Calculated properties

β-Si3N4(0001) surface terminated with 6.0 NH2 and 6.0 NH per nm², band of the antisymmetric N-H stretch of hydrogen-bonded NH2 bonded to Si (one mode per cell) at the reacting site after the step N-H* + Si(nPr)(OMe)3 → N-Si(nPr)(OMe)2* + MeOH, in-plane cell area of 1.5 nm² | rev-vdW-DF2 (remark: not checked against measurements; the product may have lower forms) | infrared intensity per cell for polarization perpendicular to the surface: 12 km/mol
alpha-cristobalite SiO2 (101) surface carrying 4.9 × 10¹⁴ single silanols/cm², band of the O-H stretch of OH bonded to Zr (the highest in wavenumber of 3 such; one mode per cell) at the reacting site before the step Zr-O-H* + Hf(NMe2)4 → Zr-O-Hf(NMe2)3* + HNMe2 (earlier: ZrCl4 binds at O-H and loses Cl as HCl, then H2O replaces the grafted group's Cl with OH, releasing HCl (three times)), in-plane cell area of 1.6 nm² | rev-vdW-DF2 (remark: not checked against measurements) | infrared intensity per cell for polarization perpendicular to the surface: 120 km/mol
p(2×2)-O on Ru(0001) at a quarter monolayer in hcp hollows, band of the Pt-C stretch of CH3 bonded to Pt (one mode per cell) at the reacting site after the step Pt(MeCp)Me3 → Pt(MeCp)Me2* + Me*, in-plane cell area of 1.0 nm² | PBEsol (remark: not checked against measurements; the product may have lower forms) | infrared intensity per cell for polarization perpendicular to the surface: 0.1 km/mol
O/Mo(110) (2×1), 0.5 ML in threefold hollow sites, band of the antisymmetric Mo-O stretch of O bonded to three Mo and Si (the higher in wavenumber of 2 such; one mode per cell) at the reacting site after the step SiMe3(NMe2) → SiMe3* + NMe2*, in-plane cell area of 1.1 nm² | PBEsol (remark: not checked against measurements; the product may have lower forms) | infrared intensity per cell for polarization perpendicular to the surface: 0.0 km/mol
Ir(111) (clean), band of the C-H stretch of CH3 bonded to N (the lower in wavenumber of 2 such; 3 modes per cell) at the reacting site after the step Hf(NMe2)4 → Hf(NMe2)3* + NMe2*, in-plane cell area of 1.0 nm² | rev-vdW-DF2 (remark: not checked against measurements; the product may have lower forms) | infrared intensity per cell for polarization perpendicular to the surface: 1.5 km/mol
Si(100)-2×1 saturated with one NH2 and one H per dimer (NH2 groups aligned on one side of the row), band of the Si-N stretch of NH2 bonded to Si (2 modes per cell) at the reacting site before the step N-H* + Hf(NEtMe)4 → N-Hf(NEtMe)3* + HNEtMe, in-plane cell area of 1.2 nm² | PBEsol (remark: not checked against measurements; rough, from few k-points) | IR intensity per cell summed over both in-plane directions: 52 km/mol
(111)-oriented bixbyite Y2O3 with a hydroxylated surface (bridging OH: 3.1 nm⁻²), band of the O-H stretch of OH bonded to three Y (one mode per cell) at the reacting site after the step O-H* + MoO2Cl2 → O-MoO2Cl* + HCl, in-plane cell area of 1.9 nm² | PBEsol (remark: not checked against measurements; the product may have lower forms) | infrared intensity per cell for polarization perpendicular to the surface: 21 km/mol
hydroxylated α-Al2O3(0001) with a bridging OH density of 15.3 nm⁻², band of the O-H stretch of hydrogen-bonded OH bonded to two Al and Hf (2 modes per cell) at the reacting site before the step O-H* + O-Hf(OH)3* → (O)2Hf(OH)2* + H2O (earlier: HfCl4 binds at O-H and loses Cl as HCl, then H2O replaces the grafted group's Cl with OH, releasing HCl (three times)), in-plane cell area of 1.4 nm² | r²SCAN+rVV10 (remark: not checked against measurements) | infrared intensity per cell for polarization perpendicular to the surface: 2.8 km/mol
ZrO2(-111) (monoclinic, clean surface), band of the C-H stretch of CH3 bonded to N (the higher in wavenumber of 2 such; one mode per cell) at the reacting site after the step SiMe3(NMe2) → SiMe3* + NMe2*, in-plane cell area of 1.3 nm² | r²SCAN+rVV10 (remark: not checked against measurements; the product may have lower forms) | infrared intensity per cell for polarization perpendicular to the surface: 21 km/mol
uncovered amorphous InGaZnO4, band of the symmetric Zn-O stretch of O bonded to Al and two Zn (one mode per cell) at the reacting site after the step AlMe2* → AlMe* + Me* (earlier: AlMe3 monomer dissociates at its bond to Me), in-plane cell area of 1.2 nm² | PBEsol (remark: not checked against measurements; one small patch, and a learned potential made the glass; the product may have lower forms; less sure, as it couples to atoms that were held; rough, from few k-points) | IR intensity per cell summed over both in-plane directions: 22 km/mol
monoclinic HfO2(001) after amination, bearing bridging NH2 at 3.8 nm⁻² and bridging OH at 3.8 nm⁻², band of the bend of NH bonded to three Hf (the higher in wavenumber of 2 such; one mode per cell) at the reacting site after the step N-H* + HfCl4 → N-HfCl3* + HCl, in-plane cell area of 1.1 nm² | r²SCAN+rVV10 (remark: not checked against measurements; the product may have lower forms) | infrared intensity per cell for polarization perpendicular to the surface: 42 km/mol